According to r²SCAN, Ta diffusion along a Σ9 symmetric tilt grain boundary in bcc Mo with (114) boundary plane and [1-10] tilt axis (remark: this method missed its lab check) has an E(substitutional Ta) − E(most stable Ta state there) of 0.00 eV, an energy difference between the substitutional Ta–vacancy pair on Mo sites and the most stable state of Ta there of 1.54 eV and an E(Ta interstitial or interstitialcy) − E(most stable Ta state there) of 1.48 eV.
According to r²SCAN, N(O)–Vac(Sc) in cubic scandium oxide (charge +4, C1 symmetry, local vibrational mode: the 5th highest of 5 found about its light atoms) (remark: its lab check passed, but had no case like this) has a harmonic frequency ω of 746 cm^-1 and a harmonic vibrational frequency with the defect's ¹⁴N replaced by ¹⁵N of 739 cm^-1.
According to ωB97M-V/SMD//B3LYP-D4, the intermediate in the aqueous oxidation of the Si-C bond of Si(OH)F2-CH2SiH3 (a cluster model of SiC or SiCO) by HO2⁻ (3 further explicit waters, etchant at 1 mol/L, multistep oxidation; at this point: adduct) has a Si(central)–C(leaving) Wiberg index of 0.72, an IAO atomic charge at the Si centre of 1.86 e and an IAO-derived partial atomic charge on the C being displaced of -1.12 e.
At the r²SCAN+rVV10 + transition-state theory with a kT/h prefactor level, a trivalent silicon center bonded to one Si and two O atoms near the interface in SiO2-covered Si0.75Ge0.25(110) strained to match Si (1.4 Å into the amorphous SiO2 from interface 1, total charge 0, reaction: Si-H + HCl → Si-Cl + H2) (remark: one path at one site in one model; the products have a lower arrangement; not checked against measurements) shows a log10 of the ZPE-corrected reverse rate constant in s⁻¹ at 125 °C of -7.6 and a log10 of the ZPE-corrected reverse rate constant in s⁻¹ at 400 °C of 1.0.
At the r²SCAN with half a core hole level, an O atom (neighbours In at 2.08 Å (which has 5 O), In at 2.09 Å (6 O), In at 2.12 Å (5 O)) in reduced-density amorphous InGaZnO4 (ρ = 4.75 g cm⁻³) (quenched sample no. 6, free of defects, convolved with a 1 eV broadening function, energies calibrated on the observed peak of ZnO) (remark: such values missed their lab check; a learned potential made the glass) shows an oxygen K-edge photoabsorption onset (defined by σ reaching 0.25 Mb) of 530.88 eV, an O K-edge XAS centroid (528–548 eV) of 538.19 eV, a X-ray absorption peak energy Ep (O K edge, 1st of 2 peaks) of 533.1 eV and an O K-edge photoabsorption peak location (no. 2 of 2) of 537.8 eV.
According to HSE06, a H(i) center in Mg3CdTe4 (P-43m) (ordered alloy) has a H–Te nearest-neighbour bond length for charge +1 of 1.68 Å and a H–Mg nearest-neighbour bond length for charge -1 of 2.04 Å.
At the r²SCAN level, an O atom (bonded to 2 Ga and 1 Zn; 2.86 Å from the defect) at interstitial H (charge -1; as H on metal; nearest metals Zn at 1.7 Å, Zn at 1.8 Å, Ga at 3.0 Å, Ga at 3.1 Å and Ga at 3.1 Å) in amorphous GaZnO_x (Ga/Zn = 1/1) (remark: not checked against measurements; a learned potential made the glass; usually not the lowest form at this charge; without the cell's charged background, about 0.2 eV higher per unit of positive charge; with the core hole its sign may differ) shows an initial-state O 1s core-level binding energy shift relative to the O average in the defect-free film of 0.05 eV and an initial-state ΔBE(O 1s) vs. the same atom without the defect of -0.36 eV.
At the PBEsol level, an isolated W adatom on Ru(0001) whose top layer contains Sb at a fraction of 1/4 (remark: the added element's arrangement is assumed) shows a distance to the closest Ru atom at the transition state for the easiest surface hop of 2.21 Å, a Δz from the clean surface's topmost atom, at the saddle point of the hop with the lowest activation energy of 1.25 Å, a Bader charge in the transition state (TS) of the easiest hop of 0.42 e and a magnitude of the adatom's Hirshfeld spin moment at the transition state of the lowest-barrier hop of 0.00 μB.
At the HSE06 on r²SCAN+rVV10 geometries level, Mg/Mo co-doped zinc-blende GaN (25% Mg and 8.33% Mo, as fractions of cation sites) (zero pressure, one Ga32Mg12Mo4N48 SQS) (remark: not checked against measurements) shows a valence band top measured from that of the wurtzite phase, using anion alignment of -0.40 eV and a CBO with respect to the wurtzite phase (anion-aligned, positive if higher than in wurtzite) of 0.16 eV.
According to r²SCAN ΔSCF on r²SCAN+rVV10 geometries, an F atom (bonded to Mo, and to Si of the surface; one of 3 alike) of intact adsorbed MoF6 on uncovered (111) face of CoSi2 with a terminal silicon–cobalt–silicon trilayer (surface coverage 0.91 nm⁻²) (remark: its lab check passed, but had no case like this; partly dissociated, with a bond stretched by over 18%; at best metastable, as a reacted form is lower) has a BE(F 1s) relative to the Fermi edge with single-line experimental calibration of 685.69 eV.
At the r²SCAN+rVV10 level, the reaction Zn* + DME(g) → Zn(DME)* (DME = 1,2-dimethoxyethane) at a top Zn atom (originally bonded to 5 F) on ZnF2(110) facet (lateral cell area of 1.65 nm²) (remark: not checked against measurements) shows a ligand-uptake reaction energy of -2.07 eV.
At the HSE06 level, a Ta(i) center in 4H-silicon carbide (4H polytype, charge +2, spin 1/2, about Cs symmetry, nucleus: C with 4 Si at 1.86 to 2.06 Å and 1 Ta at 2.19 Å, 2.19 Å from the atom with the most spin, mean of 2 alike) shows a ¹³C Fermi contact term a of 0.54 MHz, an axial component b of the carbon-13 hyperfine tensor (A∥ = a + 2b) of 5.30 MHz, a ∫(ρ↑ − ρ↓) dV over the atom's Voronoi cell of 0.060 electrons, a s-orbital spin population in the atom's PAW sphere of 0.001 electrons and a Np↑ − Np↓ in the atom's PAW sphere of 0.026 electrons.
According to harmonic transition-state theory on optB88-vdW//rev-vdW-DF2, the reaction Al(CH3)2Cl* → Al(CH3)2* + Cl* on Al-terminated θ-CuAl2(001) precovered with 2.2 Me-amd per nm² (1.83 nm² cell, Me-amd: N,N'-dimethylacetamidinate) (remark: the same calculation in rev-vdW-DF2 missed its lab check on clean surfaces' barriers; the layer rearranges into a lower form than its reference; the layer has a lower arrangement that the search missed; counts from the reactant's rearranged layer; the top may be too high, as its layer is in a higher form than the reactant's; may be too fast, as any rise to the separated fragments isn't counted) has a log10 kf(200 °C) in s⁻¹ of 8.1, a log10 kf(300 °C) in s⁻¹ of 9.0 and a log10 kf(400 °C) in s⁻¹ of 9.5.
According to HSE06+D3(BJ)//r²SCAN+rVV10, a 2-atom W cluster on bare Si(100), with buckled dimers (p(2×2)) (lowest form found, unreacted with the surface) (remark: the same calculation in r2SCAN+rVV10 missed its lab check; may include a change of the surface itself; the intact adatom is only metastable; rests on an intact structure that is metastable against reacting with the surface) has an Eb/n relative to isolated adatoms (positive = attractive) of 0.54 eV and an adatom detachment energy (one atom, final state an isolated adatom) of 1.07 eV.
At the ωB97M-V/SMD//B3LYP-D4 level, HF2⁻-mediated Sn–O bond scission in the SnO2 model cluster SnF3-OSn(OH)3 in water (3 additional explicit water molecules, 1 M etchant, pathway in which the metal first binds the incoming group) (remark: this method missed its lab check; the metal has fewer neighbors than in many solids, so may react far more easily than its film; the metal may hold too few waters; ωB97M-V's barriers on metals are below measured ones; forms with a further bridge, which can be much lower, were left out) shows a Gibbs free energy of activation ΔG‡ at 25 °C for the greatest climb from the reactants or any previously reached minimum of 81.6 kJ mol⁻¹ and a log10 of the reaction rate per bond in 1/s from the Eyring equation at 25 °C with 1 M etchant of -1.5.
According to HSE06, W on Hf's site next to Y on Hf's site in monoclinic HfO2 (P21/c) (charge 0, spin 1/2, about C1 symmetry, nucleus: W with 7 O at 1.92 to 2.22 Å, part of the defect and with the most spin) (remark: transition-metal guests' couplings missed their lab check; the orbital term is left out, and may be large; the isotropic part lacks core polarization; in a test radical the isotropic part was over 25% off the all-electron value) has an anisotropic ¹⁸³W hyperfine coupling constant b (A∥ = a + 2b) of 37.3 MHz.
According to r²SCAN-D4/SMD//B3LYP-D4, the aqueous cleavage of the Si-O bond of SiH3-OH by water (3 further explicit waters, in pure water, an alternative to the lowest path found, direct path with no adduct) (remark: this method missed its lab check) has a Gibbs free energy of activation ΔG‡ at 25 °C for the greatest climb from the reactants or any previously reached minimum of 77.2 kJ mol⁻¹.
According to HSE06 on r²SCAN geometries, a Ga atom (bonded to 4 O; 2.88 Å from the defect) at interstitial H (charge -1; as H on metal; nearest metals Ga at 1.6 Å, Zn at 2.1 Å, Ga at 2.3 Å, Ga at 2.9 Å and Ga at 3.1 Å) in amorphous Ga-Zn oxide (Ga:Zn = 2:1) (remark: such values missed their lab check; a learned potential made the glass; usually not the lowest form at this charge; includes a lasting rearrangement of the glass) has a ⁷¹Ga QCC (C_Q) of 18.5 MHz.
According to DD-r²SCAN, F on O's site next to La on Hf's site in HfZrO4 (Pc) (an ordered alloy, in its lowest form at each charge) (remark: not checked against measurements) has a (−2/−1) double acceptor level above the valence band of 5.77 eV, a pressure coefficient of the (-1/-2) transition level relative to the valence band maximum of 11 meV/GPa and a pressure coefficient of EC − ε(-1/-2) of 3 meV/GPa.
At the RPBE level, diffusion of the interstitial C in bulk fluorite NiSi2 (remark: not checked against measurements) shows a barrier to migration of 0.45 eV.
At the ωB97M-V/C-PCM//B3LYP-D4 level, the aqueous reaction H3PO4 + Hf(OH)3(NHHf(OH)3) → P(O)(OH)2(OHf(OH)3) + Hf(OH)3(NH2) (undissociated molecules at 1 mol/L in pure water, no explicit solvent) (remark: checked against only a few measurements) shows a reaction free energy at 25 °C of -79.1 kJ mol⁻¹.
According to HSE06, P(Si)–H(i) in zircon-type ZrSiO4 (charge -1, spin 1/2, about C1 symmetry, nucleus: O with 1 Si at 1.61 Å and 2 Zr at 2.19 to 2.23 Å, 2.23 Å from the atom with the most spin) (remark: this charge is never the stable one) has a ¹⁷O HFC principal value Aii (lowest in magnitude) of 2.75 MHz, a ¹⁷O principal hyperfine coupling constant (middle by magnitude) of 7.61 MHz, a largest-magnitude principal value of the ¹⁷O hyperfine tensor of 8.04 MHz and an A_iso^core(¹⁷O) of 0.51 MHz.
According to DD-PBE0, interstitial O in amorphous Ga-Zn oxide (Ga:Zn = 1:2) (at a site where it rests at charge 0 as a peroxide ion, with O bonded to Zn at 1.97 Å, Ga at 2.21 Å, Zn at 2.24 Å, and O bonded to Zn at 1.93 Å, Zn at 2.00 Å, Fermi level at the conduction band minimum, against ½O2) (remark: a learned potential made the glass; not checked against measurements, and a related check on crystals missed; one site in one model; includes a lasting rearrangement of the glass) has a ΔEf (charge -2) of -3.04 eV.
At the PBEsol ΔSCF on r²SCAN+rVV10 geometries level, a Cl atom (in Cl5Si2; bonded to Si; one of 5 alike) of the adsorbed product of the step O-H* + Si2Cl6 → O-Si(SiCl3)Cl2* + HCl (SiCl3 = trichlorosilyl) on AlN(10-10), with one OH on each top Al and one H on each top N (coverage 1.08 per nm²) (remark: not checked against measurements; the surface is metastable, as it has a lower form; the product may have lower forms) shows a Cl 2p3/2 core-level shift (CLS) from the line of Cl bound to Si in gas-phase Si2Cl6 of -1.68 eV.